DFT (PBEsol) predicts that ordered LiBr0.5Cl0.5 (Imma) has a lattice constant a of 7.439 Å, a lattice constant b of 10.52 Å and a lattice constant c of 7.435 Å.
MACE-MPA-0 (machine-learned potential) predicts that the (010) surface of WMo (Cmmm) (9.0 Å film) has a surface energy of 3.02 J/m².